Formula & System & Method & Remark & s-channel spin population in the atom's projector augmented-wave sphere [electrons] & p spin population ρ$_{p}$ inside the atom's PAW sphere [electrons] & n$_{d}$↑ − n$_{d}$↓ in the atom's PAW sphere [electrons] \\
\hline
amorphous InGaZnO4 (cooled at 270 K/ps) & Ga atom (neighbours O at 1.84, 1.86, 1.87 and 1.88 Å; nearest metal Zn at 2.97 Å; 4.47 Å from the defect) at an O vacancy (charge +1; the missing O was bonded to 1 Ga and 2 Zn; nearest metals Ga at 1.6 Å, Zn at 2.0 Å, Zn at 2.4 Å, Ga at 2.7 Å and Ga at 2.7 Å) & LAK on r2SCAN geometries & a learned potential made the glass; this form is never the stable one in HSE06 & 0.004 & 0.004 & 0.001 \\
amorphous-phase Ga$_{2}$O$_{3}$ & Ga atom (neighbours O at 1.85, 1.88, 1.90 and 1.96 Å; nearest metal Ga at 2.99 Å; 3.76 Å from the defect) at an O vacancy (charge +1; the missing O was bonded to 3 Ga; nearest metals Ga at 1.7 Å, Ga at 1.7 Å, Ga at 1.8 Å, Ga at 3.7 Å and Ga at 3.7 Å) & HSE06 on r2SCAN geometries & a learned potential made the glass; this form is never the stable one in HSE06 & 0.005 & 0.005 & 0.001 \\